Simulation summary

Si(100)-(2×1), with one F on each dimer atom, surface Si atom (bonded to 3 Si, and to F of the adsorbate; 2.8 Å below the adsorbate-free surface's top heavy atom) beside reacted ClF3 (split into Cl (on Si) and 3 × F (on Si)), coverage 0.85 per nm²; r²SCAN+rVV10 (remark: other products may be lower); shortest Si–Si bond 2.32 Å; longest Si–Si bond 2.38 Å; Si–F(ads) bond length 1.64 Å